{"formula": "corundum-type indium sulfide", "case": "substitutional Se on the S site, 1 in 24", "xc": "DFT-HSE06", "a-axis length [Å]": 6.602, "cell length c [Å]": 17.71, "average nearest-neighbor distance at the 4-coordinate dopant site [Å]": 2.711, "volumetric strain based on volume per atom [%]": 0.777}